Computed values

r²SCAN+U gives Li$_{4}$MnW$_{3}$O$_{12}$ (P2) a first-neighbor distance r(W–O) of 1.81 angstrom, a first-neighbor distance r(Li–O) of 1.87 angstrom and a first-neighbor distance r(Mn–O) of 2.09 angstrom.

DFT (r2SCAN) gives YNiP (P$\bar{6}$m2) a main component V$_{zz}$ of the EFG tensor at P of -0.53 ×10²¹ V/m² and a P-site field-gradient asymmetry parameter of 0.00.

r²SCAN+U+rVV10 gives InCrF$_{6}$ (C2/m) an electron occupation of the 2p subshell per fluorine atom of 5.6 and a barycentre of the filled part of the F 2p band referenced to the valence band edge E$_{v}$ of -3.52 eV.

DFT (r2SCAN) predicts that Sc$_{3}$CrC$_{3}$ (Cmcm) has a volume of 13.4 A^3/atom.

DFT (r2SCAN) gives Y$_{3}$Mg$_{3}$Rh$_{2}$Ag (P$\bar{6}$2m) (remark: metallic, and in good metals electrons carry most of the heat) a B/G ratio of 2.92, a v$_{l}$ of 4.47 km/s, a transverse speed of sound of 2.17 km/s, a mean sound speed of 2.44 km/s, a Debye temperature θ$_{D}$ of 261 K and a κ$_{L}$,min of 0.64 W/m·K.

r²SCAN+U predicts that Zn3Al4Cr2O12 (C2/m) has an electron occupation of the 2p subshell per oxygen atom of 5.2 and a barycentre of the filled part of the O 2p band referenced to the valence band edge E$_{v}$ of -3.58 eV.

DFT (r2SCAN) predicts that Sr2CuO2F2 (I4/mmm) has a total magnetic moment per atom of 0.00 μB per atom.

DFT (r2SCAN) gives Ca$_{2}$Zn$_{6}$In (P$\bar{3}$m1) an unscreened plasma energy of the conduction electrons of 5.26 eV, a minimum Drude plasma frequency over polarization directions of 5.21 eV, a first (lowest) plasmon energy of 11.78 eV, a negative of the ratio of the real to the imaginary part of the permittivity at 633 nm of 1.2, a total solar absorptance of an opaque surface of 24 % and a daylight transmission at 10 nm thickness of 25 %.

DFT (r2SCAN) predicts that Ba$_{2}$Fe$_{2}$P$_{2}$N (C2/m) has a second-order elastic constant C$_{11}$ of 157 GPa, a second-order elastic constant C$_{12}$ of 19.4 GPa, a second-order elastic constant C$_{13}$ of 33.4 GPa, a second-order elastic constant C$_{22}$ of 117 GPa, a second-order elastic constant C$_{23}$ of 36.9 GPa and a second-order elastic constant C$_{33}$ of 88.0 GPa.

DFT (r2SCAN) predicts that NdAuAl (Pnma) has a shear modulus G of 38.6 GPa, a modulus of elasticity of 101 GPa, a negative ratio of transverse to axial strain of 0.31, a ρ$_{calc}$ of 9.18 g/cm^3, a B of 88.5 GPa and an elastic anisotropy index Aᵁ of 0.52.

DFT (r2SCAN) gives Zr$_{2}$RuAl$_{3}$ (R$\bar{3}$m) a resistivity–mean free path product along the worst axis of 15.6 ×10⁻¹⁶ Ω m².

DFT (r2SCAN) gives Sr$_{19}$Cu$_{19}$O$_{41}$ (Cmmm) a first-neighbor distance r(Cu–O) of 1.76 angstrom and a first-neighbor distance r(Sr–O) of 2.57 angstrom.

DFT (r2SCAN) gives Y$_{3}$RuZn$_{2}$ (Cmmm) a formation energy per atom of -0.40 eV atom⁻¹.

DFT (r2SCAN) gives HfTi$_{2}$C$_{3}$ (Immm) a bulk modulus of 252 GPa.

r²SCAN+rVV10 gives Cu$_{2}$MnSnTeSe$_{3}$ (Cm) an electron occupation of the 3d subshell per copper atom of 9.8, a barycentre of the filled part of the Cu 3d band referenced to the valence band edge E$_{v}$ of -2.05 eV, an electron occupation of the 3d subshell per manganese atom of 5.3, a barycentre of the filled part of the Mn 3d band referenced to the valence band edge E$_{v}$ of -3.44 eV, an electron occupation of the 5s subshell per tin atom of 1.4 and a barycentre of the filled part of the Sn 5s band referenced to the valence band edge E$_{v}$ of -8.43 eV.

DFT (r2SCAN) predicts that CrRhGa$_{2}$ (Fm$\bar{3}$m) has an electron occupation of the 4p subshell per gallium atom of 2.2 and a band center ε_4p − E$_{F}$ of occupied Ga states of -4.51 eV.

DFT (r2SCAN) predicts that Sc$_{3}$HfSi$_{8}$ (Pmm2) has an average QTAIM atomic volume of Sc of 10.6 Å3, an average QTAIM atomic volume of Hf of 13.6 Å3 and an average QTAIM atomic volume of Si of 19.3 Å3.

r²SCAN+U+rVV10 predicts that CsBiCuBr$_{6}$ (P1) has a total magnetic moment per atom of 0.11 μB per atom.

DFT (r2SCAN) gives BaSrCaWO$_{6}$ (Cm) a b-axis hole effective mass of 2.9 m_0, a hole mass 10° off the c-axis of 3.1 m_0 and a m$_{h}$* (10° from a*) of 7.5 m_0.

r²SCAN+rVV10 gives Zn$_{3}$(TeO$_{3}$)$_{2}$Cl$_{2}$ (C2/m) an electron occupation of the 3p subshell per chlorine atom of 5.7, a barycentre of the filled part of the Cl 3p band referenced to the valence band edge E$_{v}$ of -1.83 eV, an electron occupation of the 2p subshell per oxygen atom of 5.1 and a barycentre of the filled part of the O 2p band referenced to the valence band edge E$_{v}$ of -3.27 eV.

DFT (r2SCAN) gives cubic palladium diselenide a bulk modulus of 91 GPa.

r²SCAN shifted to the HSE06 gap+SOC predicts that PaHTeS (R3m) has a calculated absorption threshold measured from the band-gap energy of 0.36 eV, an E$_{onset}$ (direct absorption, α = 10/μm) of 1.96 eV, a direct optical absorption coefficient α at λ = 589 nm of 26 per μm and a photovoltaic efficiency limit of a 0.5 μm film from direct optical transitions of 20.5 %.

r²SCAN+rVV10 gives BaLaCl$_{5}$ (C2/c) an electron occupation of the 5p subshell per barium atom of 6.0, a barycentre of the filled part of the Ba 5p band referenced to the valence band edge E$_{v}$ of -10.96 eV, an electron occupation of the 5d subshell per lanthanum atom of 1.6, an electron occupation of the 4f subshell per lanthanum atom of 0.2, a barycentre of the filled part of the La 4f band referenced to the valence band edge E$_{v}$ of -1.31 eV and an electron occupation of the 3p subshell per chlorine atom of 5.6.

r²SCAN+rVV10 predicts that Rb2SnBr2Cl2 (I4/mmm) has an average QTAIM atomic volume of Rb of 31.2 Å3, an average QTAIM atomic volume of Sn of 20.7 Å3, an average QTAIM atomic volume of Br of 48.6 Å3 and an average QTAIM atomic volume of Cl of 32.7 Å3.